DFT results

When orthorhombic ZnZr2NiIn in Cmmm is calculated with PBE, the energy of formation is -0.4 eV/atom.
We ran SevenNet-0 (machine-learned potential) on the (0 1 0) facet of monoclinic Al4PAs2Sb in Cm (d_slab = 4.1 Å) and found that its surface energy is 0.5 J/m2.
When a nanosheet of 2H-WSSe (thickness 1 layer) is calculated with PBE+D3(BJ) (remark: doubtful), the ionization energy is 5.7 eV.
We ran LDA on the (1 1 0) facet of MoSi2-type Hf2Cu (d_slab = 8.8 Å) and found that its density of states within about 0.2 eV of the Fermi level is 1.173 states/eV per atom.
When monoclinic GeSi5N8 in Pm is calculated with PBEsol, the hole mass (harmonic mean over directions) is 1.068 m_e.
When orthorhombic In2Al2P3As in Amm2 is calculated with MACE-MPA-0 (machine-learned potential), the highest zone-centre vibration of the computed cell is 392.4 cm⁻¹.
We ran PBE on the (10-10) facet of trigonal K2TiF6 (potassium hexafluorotitanate) in P-3m1 (d_slab = 5.0 Å) and found that its surface energy is 0.2 J/m2.
We ran r2SCAN on HfSnO4 in P-421m (remark: doubtful: it includes the strain energy of another functional's geometry) and found that its energy of formation is -2.9 eV/atom.
When the (11-20) facet of rhombohedral In2Ga2AlP5 in R3m (d_slab = 8.0 Å) is calculated with PBE, the electron affinity is 4.0 eV.
We ran PBEsol on nickel-site lithium (next to 9 Ni and 3 Pt) in trigonal FePtNi4 in P3m1 (25% Li doping) and found that its lattice constant a is 2.571 Å, its mean distance from the doped site to its 12 nearest neighbours is 2.584 Å and its change in volume per atom is 1.703 %.
We ran PBEsol on the (0 0 1) facet of bcc iron in Im-3m (d_slab = 7.2 Å) and found that its work function is 4.0 eV. In the lab, it shows a work function of 4.68 eV (bcc, single crystal, (001) face).
We ran SevenNet-l3i5 (machine-learned potential) on a neutral aluminum vacancy in rhombohedral aluminum fluoride (32-atom simulation cell, Al-rich chemical potentials) and found that its defect formation energy is 17.4 eV.
We ran rev-vdW-DF2 on lithium-site lead in LiNbO3-type lithium tantalate (substituted fraction x = 1/8) and found that its theoretical widest gap near the Fermi level is 2.449 eV and its theoretical gap between filled and empty levels is 0.000 eV. Measurements on undoped LiTaO3 (R3c) find a band gap of 4.7 eV.
When the (001) surface of Ag2CO3 in P21/m (10.0 Å film) is calculated with PBE, the surface energy is 0.2 J/m2.
When a neutral oxygen vacancy (next to 1 Re and 1 W) in tetragonal WReO6 in P4/mmm (32 atoms per supercell) is calculated with LDA, the mean outward shift of the defect site's first shell of neighbours is 0.087 Å and the largest shift of a host atom is 0.247 Å.
When the (0 0 1) facet of tetragonal ScAlN2 in I41/amd (d_slab = 4.2 Å) is calculated with PBEsol, the ionization energy is 3.7 eV.
We ran B3LYP on the (0 1 0) facet of monoclinic copper germanium sulfide (d_slab = 5.7 Å) and found that its electron affinity is 4.8 eV.
When a nanosheet of rhombohedral GeBiSbTe4 in R3m (2-layer slab) is calculated with r²SCAN+rVV10 (remark: doubtful), the electron affinity is 4.3 eV.
When L12 AlCu3 is calculated with PBE, the lattice constant a is 3.698 Å, the density is 7.144 g/cm³, the mean distance to the nearest neighbour is 2.615 Å and the shortest distance between two atoms is 2.615 Å.
We ran PBE0@PBE on the (11-20) facet of trigonal Y2O2Se (yttrium oxyselenide) in P-3m1 (d_slab = 7.7 Å) and found that its electron affinity is 1.6 eV.
When carbon-site chlorine (next to 6 Ta) in cubic Ta3TiC4 in Pm-3m (substituted fraction x = 1/16) is calculated with SevenNet-l3i5 (machine-learned potential), the substitution energy is 2.3 eV.
When the (10-10) facet of wurtzite indium arsenide (d_slab = 11.3 Å) is calculated with RPBE, the electron affinity is 4.0 eV. Experiment gives InAs (phase not stated) an electron affinity of 4.9 eV (vacuum-cleaved surface).
When the (110) surface of zinc-blende InSb in F-43m (13.8 Å film) is calculated with rev-vdW-DF2 (remark: doubtful: it includes the strain energy of another functional's geometry), the surface energy is 0.5 J/m2.
When a neutral cadmium-on-lead antisite defect (site 2 of 2) in trigonal PbCdSe2 in P3m1 (32 atoms per supercell) is calculated with HSE06@PBE, the theoretical widest gap near the Fermi level is 1.407 eV and the theoretical gap between filled and empty levels is 1.407 eV.